{"formula": "asymmetric Σ75 boundary between bcc Mo grains with (3 -4 0) and (2 -11 10) boundary planes, misorientation 52.2°, with an interstitial C atom", "case": "site no. 26 of 140 in order of increasing energy from a machine-learning potential, 0.67 solutes per nm²", "xc": "PBEsol + Landauer transport", "remark": "the same calculation in r2SCAN missed its lab check on pure metals' clean boundaries", "ΔRA relative to the clean boundary [fΩ m²]": 0.006, "specific resistance (resistance × area) [fΩ m²]": 0.912, "mean electron reflectance with the (3 -4 0) grain as the incident side [%]": 52.9, "mean electron reflectance with the (2 -11 10) grain as the incident side [%]": 52.2, "areal Landauer conductance [×10¹⁵ S/m²]": 0.5765}